Compound  Symmetry  Functional  Result
La2PdCu3Al4  P-4m2  DFT-r2SCAN  mean Bader charge (La) 1.49 e; mean Bader charge (Pd) -1.91 e; mean Bader charge (Cu) -1.70 e; mean Bader charge (Al) 1.00 e
tetragonal FeNiPd  I4mm  DFT-r2SCAN  plasma frequency 6.50 eV; rms Fermi velocity 5.65 ×10⁵ m/s; resistivity times mean free path 7.82 ×10⁻¹⁶ Ω m²; lowest plasma frequency 5.72 eV; highest plasma frequency 6.85 eV; resistivity times mean free path along best axis 6.31 ×10⁻¹⁶ Ω m²
Mn3PdAl4  Pmmm  DFT-r2SCAN  largest spin moment within a sphere 3.15 μB
triclinic C24H26N4S2  P-1  r²SCAN+rVV10  nearest neighbours (C–H) 1.08 Å; nearest neighbours (C–N) 1.31 Å; nearest neighbours (C–C) 1.38 Å; nearest neighbours (C–S) 1.72 Å
orthorhombic MnRh5Pt6  Immm  DFT-r2SCAN  nearest neighbours (Rh–Rh) 2.71 Å; nearest neighbours (Rh–Pt) 2.72 Å; nearest neighbours (Mn–Pt) 2.73 Å
MnCoGe  Ima2  DFT-r2SCAN  mean Bader basin volume (Mn) 11.0 Å³; mean Bader basin volume (Co) 12.3 Å³; mean Bader basin volume (Ge) 15.5 Å³
cubic Na6NiF8  Fm-3m  r²SCAN+U  net magnetic moment 0.1 μB per atom
Ti3Ir4In  P4/mmm  DFT-r2SCAN  bulk modulus 234 GPa